SnAs2O7 (P212121, #19) by r2SCANh => calculated smallest valence-to-conduction band separation at the same k-point 3.81 eV, calculated band gap with SOC 3.81 eV, density 4.15 g cm⁻³, E_compound − E_competing phases 77 meV atom⁻¹
cerium disilicide (CeSi2) (P6/mmm, #191) by BEEF-vdW => magnetization M 0.00 μB/atom
sodium chromate (Na2CrO4) (Fd-3m, #227) by PBE+U => formation energy from the elements -1.98 eV/atom [lab value: Na2CrO4 (Cmcm): formation enthalpy = -317.6 kcal/mol, or -1.967 eV/atom (298 K)]
K5Co2Fe3O10 (P4, #75) by r2SCAN+U => average volume per atom 14.7 Å³/atom
lutetium oxychloride (LuOCl) (P4/nmm, #129) by r2SCAN+rVV10 => density 7.93 g cm⁻³, E_compound − E_competing phases 49 meV atom⁻¹, atomization energy per atom 6.32 eV/atom
BaBe(OH)4 (I4cm), compare: mixture by LDA => DFT-LDA atomic volume 9.23 Å³/atom, E_form calculated within the LDA -2.023 eV/atom
BaMg2P2 (P-3m1) by r2SCAN => average volume per atom 25.1 Å³/atom
RbBiV2O6 (P4/mmm, #123) by r2SCAN+U => largest atomic magnetic moment 0.70 μB, μ_0M 0.00 T, energy advantage of parallel spin alignment over the best alternative arrangement -23.5 meV per magnetic atom
Na3Co2SiO6 (C2/m, #12) by r2SCAN => formation energy from the elements -1.86 eV/atom
KHgCd (Ima2, #46) by r2SCAN => density 6.26 g cm⁻³, atomization energy per atom 0.99 eV/atom, density of states at the Fermi energy 0.57 per eV per atom
manganese(III) fluoride (MnF3) (Fd-3m, #227) by PBE => magnetization M 1.00 μB/atom
NiMnCl6 (R-3, #148) by r2SCAN+U+rVV10 => formation energy from the elements -0.91 eV/atom
CsMoO2F3 (Imma, #74) by HSE06 => calculated band gap 5.15 eV
ZrMnIr2 (P4/mmm, #123) by r2SCAN => magnetization M 0.00 μB/atom
Zn(OH)2·H2O (Pc) by r2SCAN+rVV10 => magnetization M 0.00 μB/atom
potassium tetratungstate (K2W4O13) (P-1, #2) by r2SCAN+rVV10 => magnetization M 0.00 μB/atom